Simulation summary

Within DFT-PBE, tetragonal Ge3C (space group No. 115) is found to have a density of states within about 0.4 eV of the Fermi level of 0.127 states/eV per atom and an energy of mixing from C and Ge in the Fd-3m structure of 550.1 meV/atom. trigonal Zr3TiSSe7 (space group No. 156) was studied in PBE+D3(BJ), where its density of states within about 0.4 eV of the Fermi level equals 0.201 states/eV per atom.